Computed values

Task: estimate the r2SCAN result for a sheet of TiSe2.
Answer: lattice constant a 3.557 Å and thickness excluding van der Waals radii 3.043 Å

Task: estimate the PBEsol result for a tin-on-gallium substitution (SnGa) in GaAl₂P₃ in Imm2 (under -2% of biaxial strain in the (100) plane ({110} on the underlying cubic axes), 1 in 5).
Answer: lattice constant a 3.785 Å, b lattice parameter 3.986 Å, cell length c 16.04 Å, average distance from the dopant site to its 4 nearest neighbors 2.520 Å and ΔV_atom/V_atom 1.813 %